First-principles data

amorphous Si3N4 with surface densities of 4.3 NH2 and 4.3 NH per nm², reaction [C3H6Cl2Si]H* + RuO4 → [C3H6Cl2Si]ORuO2(OH)* at a full inhibitor layer of trichloro(propyl)silane (bound by Si(nPr)Cl3 + H* → SiC3H7Cl2* + HCl; 2.6 per nm²), less one molecule per cell,, 1.16 nm² cell, gas at 10 Pa by transition-state theory on rev-vdW-DF2//r2SCAN+rVV10 (remark: not checked against measurements; from a constrained structure, not a true saddle; its edge-sharing tetrahedra may be unusually reactive; one patch of a glass that a learned potential made; the product can fall back, so it assumes a further step that takes 1 s; the slab has a lower form; with estimated vibrations) => common logarithm of the net per-site reaction rate in s⁻¹ at 150 °C, competition from other reactions ignored -8.1, common logarithm of the net per-site reaction rate in s⁻¹ at 250 °C, competition from other reactions ignored -6.9, common logarithm of the net per-site reaction rate in s⁻¹ at 350 °C, competition from other reactions ignored -7.7